| Crystal | Symmetry | System | experiment | Method | Remark | Result |
|---|---|---|---|---|---|---|
| cubic Mg₂PtAg | Fm-3m | - | - | r²SCAN+rVV10 | - | energy of formation -0.56 eV per atom |
| trigonal MgAl₂BiSbTe | P3m1 | - | - | r²SCAN+rVV10 | - | net moment 0.00 μB per atom |
| Ca9In3O2 | P-3m1 | (01-11) surface | - | r2SCAN | - | surface energy 0.75 J/m² |
| KBaPb2Hf2TiTaS12 | P-1 | - | - | r2SCAN | - | energy of formation -1.48 eV per atom |
| hexagonal HfCoSn | P-62m | - | - | r2SCAN | - | shear modulus 79 GPa; Young's modulus 202 GPa |
| Ba6Pt2Si | P-3m1 | - | - | r²SCAN+rVV10 | - | bulk modulus 13 GPa |
| trigonal CsCuO | P-3m1 | - | - | r²SCAN+U | - | calculated least direct gap 1.87 eV; calculated band gap with spin-orbit coupling 1.72 eV |
| orthorhombic In₂S₃ | Fddd | temperature: 300 | - | r2SCAN | - | lattice thermal conductivity in its best direction at 300 K by the Boltzmann equation in r2SCAN 1.43 W/(m K); mean lattice thermal conductivity with one isotope of each element at 300 K by the Boltzmann equation in r2SCAN 1.18 W/(m K); share of the heat-carrying phonons' scattering that is by four-phonon collisions at 300 K by the Boltzmann equation in r2SCAN 10.0 %; free path beyond which half of the heat is carried at 300 K by the Boltzmann equation in r2SCAN 21.4 nm; lattice thermal conductivity along a at 300 K by the Boltzmann equation in r2SCAN 1.43 W/(m K); lattice thermal conductivity along b at 300 K by the Boltzmann equation in r2SCAN 1.13 W/(m K) |
| NaInO2 | R-3m | (10-14) surface | - | r2SCAN | - | ionization potential 5.27 eV |
| Sc2SbTe | R-3m | - | - | r2SCAN | - | density 5.51 g/cm³; energy above competing phases 35 meV/atom; states at Fermi level 0.53 per eV per atom |
| 2H delafossite CuAlO₂ | - | temperature: 300, grain: 20 | CuAlO2 (delafossite, R-3m): thermal conductivity 3.5 W/(m K) (298 K) | Boltzmann equation in r²SCAN | - | mean lattice thermal conductivity at 300 K by the Boltzmann equation in r2SCAN 63.14 W/(m K); lattice thermal conductivity in its worst direction at 300 K by the Boltzmann equation in r2SCAN 55.28 W/(m K); ratio of the best direction's lattice thermal conductivity to the worst's at 300 K by the Boltzmann equation in r2SCAN 1.43; mean width of the phonons, as a share of their frequency, at 300 K by the Boltzmann equation in r2SCAN 1.42 %; share of the lattice thermal conductivity that is tunnelling between modes at 300 K by the Boltzmann equation in r2SCAN 0.35 %; mean lattice thermal conductivity in r2SCAN at 300 K in grains of 20 nm 16.3 W/(m K) |
| Ti₂TlC MAX phase | - | - | density 8.63 g/cm³ (theoretical density from lattice parameters) | r2SCAN | - | density 8.49 g/cm³; energy above competing phases -42 meV/atom; cohesive energy 5.44 eV/atom; states at Fermi level 0.28 per eV per atom |
| LuYCu2O4 | P-3m1 | - | - | r2SCAN | - | shear modulus 38 GPa; Young's modulus 103 GPa |
| VCoB3 | Cmcm | - | - | r2SCAN | - | shear modulus 224 GPa; Young's modulus 540 GPa |
| hexagonal MgBeBN | P6₃/mmc | - | - | r2SCAN | - | volume 8.3 Å³ per atom |
| cubic InAl₃As₄ | P-43m | - | - | r2SCAN | - | bulk modulus 71 GPa |
| monoclinic BePO₂N | Cm | - | - | r2SCAN | - | volume 10.1 Å³ per atom |
| MgSc2AlZr2N6 | C2/m | - | - | r2SCAN | - | energy of formation -1.76 eV per atom |
| LaFeO₃ perovskite | Pnma | - | Young's modulus 213 GPa (ceramic) | r²SCAN+U | - | shear modulus 85 GPa; Young's modulus 219 GPa |
| monoclinic AgScV₂Te₄ | P2₁/m | temperature: 300 | - | r2SCAN | without scattering by spins | lattice thermal conductivity in its best direction at 300 K by the Boltzmann equation in r2SCAN 0.91 W/(m K); mean lattice thermal conductivity with one isotope of each element at 300 K by the Boltzmann equation in r2SCAN 0.75 W/(m K); lattice thermal conductivity along a at 300 K by the Boltzmann equation in r2SCAN 0.77 W/(m K); lattice thermal conductivity along b at 300 K by the Boltzmann equation in r2SCAN 0.91 W/(m K); lattice thermal conductivity along c at 300 K by the Boltzmann equation in r2SCAN 0.55 W/(m K) |
| TiRe5O18 | P-3m1 | - | - | r2SCAN | - | volume 13.2 Å³ per atom |
| rhombohedral MgGa₂Se₂S₂ | R-3m | - | - | ensemble Monte Carlo (on r²SCAN's valleys corrected by HSE06) | - | fall of the electrons' velocity between the field of its maximum and twice that field at 600 K 20 %; maximum drift velocity of electrons at 600 K 1.11 10⁷ cm/s; field at which electrons reach 90% of their maximum velocity at 600 K 46 kV/cm; electron mobility along the field by Monte Carlo at 600 K 250 cm²/(V s); mean energy of electrons at 100 kV/cm and 600 K 0.443 eV; mean velocity of electrons over their first 50 nm at 100 kV/cm and 600 K 1.69 10⁷ cm/s |
| La5InS4 | I4/m | - | - | PBEsol | - | bulk modulus 75 GPa |
| orthorhombic Be₇SiN₆ | Pmm2 | - | - | r2SCAN | - | bulk modulus 223 GPa |
| rhombohedral LiGa₆Si | R-3m | (12-32) slab | - | r2SCAN | may be polar | surface energy 0.91 J/m² |
| cubic LuPtSn | F-43m | - | - | LDA | - | energy of formation -1.04 eV per atom |
| orthorhombic CaMgZn₂O₄ | Pmn2₁ | - | - | r2SCAN | - | density 4.14 g/cm³; energy above competing phases 78 meV/atom; cohesive energy 4.55 eV/atom |
| Ag2TaNbO6 | R3 | - | - | r²SCAN with independent particles and HSE06's gap, at 589 nm | - | birefringence at 589 nm, if that lies below the direct gap 0.066; refractive index at 589 nm, if that lies below the direct gap 2.39 |
| cubic BeMoO₄ | P-43m | - | - | r2SCAN | - | energy of formation -2.24 eV per atom |
| LiCuO2 | C2/m | - | - | r²SCAN+U | - | net moment 0.00 μB per atom |
| cubic ScCo₂In | Fm-3m | - | - | r2SCAN | - | largest atomic moment 1.44 μB; magnetisation 0.00 T; size of the spin polarisation at Fermi level 0.00 %; lead of parallel spins over the best other order -138 meV per magnetic atom |
| CaV2O6 | C2/m | - | formation enthalpy -2329.3 kJ/mol (single crystal, 298 K) | r2SCAN | - | energy of formation -2.82 eV per atom |